Computed values

ωB97M-V//ωB97X-D3(BJ) run on gaseous GeCpMe2, name: (cyclopentadienyl)dimethylgermanium (remark: not checked against measurements) finished: EA_ad = 1.77 eV
B2GP-PLYP-D3(BJ)//ωB97X-D3(BJ) run on gaseous TiCl4(PH3), name: tetrachloro(phosphine)titanium (remark: not checked against measurements) finished: AEA (anion consists of loosely bound fragments) = 2.52 eV, VDE (fragmented anion, loosely held together) = 3.10 eV
CCSD(T)//ωB97X-D3(BJ) run on gaseous RhO3, name: rhodium trioxide finished: EA_ad = 3.80 eV
ωB97M-V//ωB97X-D3(BJ) run on gaseous MgCp2(OH2), name: aquabis(cyclopentadienyl)magnesium (remark: not checked against measurements; more diffuse functions might bind the anion more) finished: adiabatic electron affinity (AEA) for forming the rearranged anion = 0.00 eV, vertical electron detachment energy of the rearranged anion = 0.06 eV
PBE0-D3(BJ)//ωB97X-D3(BJ) run on gaseous W(C2H4)(CO)5, name: pentacarbonyl(ethylene)tungsten (remark: not checked against measurements) finished: AEA (anion consists of loosely bound fragments) = 0.87 eV, VDE (fragmented anion, loosely held together) = 2.29 eV
ωB97M-V//ωB97X-D3(BJ) run on gaseous Cr(CO)4(PMe3), name: tetracarbonyl(trimethylphosphine)chromium (remark: not checked against measurements) finished: EA_ad = 1.34 eV, negative-ion vertical detachment energy = 1.79 eV
ωB97M-V//ωB97X-D3(BJ) run on gaseous Ti(MeCp)H2, name: dihydrido(methylcyclopentadienyl)titanium (remark: not checked against measurements) finished: EA_ad = 0.95 eV